Simulation summary

YCuCl4 [Pc] / r²SCAN+D4 / net moment: 0.00 μB per atom